Computed values

Within PBEsol, Pb2BiVO6 [P4/mmm] (remark: not the ground state) is found to have a ΔEf of -1.35 eV per atom.